{"compound": "the reaction Ru(CH2CHCHCH2)(PhEt)* → Ru(cyclo[C(CHCH3)CHCHCHCHCH])(CH2CHCHCH2)* + H* on Ru(10-11)", "system": "PhEt: ethylbenzene", "method": "RPBE//rev-vdW-DF2", "remark": "this method puts whole depositions too far uphill; a bond is so stretched that an adsorbate may be little more than its pieces", "surface reaction energy ΔE, each adsorbate in its own cell [eV]": -0.40}
{"compound": "decomposition of surface-bound MoO(C₆H₆) to surface-bound Mo(C₆H₆) and oxygen adatom on Mo(110)", "method": "rev-vdW-DF2", "remark": "this method puts whole depositions too far uphill", "surface reaction energy ΔE, each adsorbate in its own cell [eV]": -0.17}